Computed values

amorphous InGaZnO4 of low density (5.24 g/cm³), O atom (bonded to 1 In, 2 Ga and 1 Zn at 1.87 to 2.42 Å), defect-free, quenched sample 2; LAK on r2SCAN geometries (remark: such values missed their lab check; a learned potential made the glass); electric quadrupole coupling constant C_Q of the O-17 nucleus: 2.80 MHz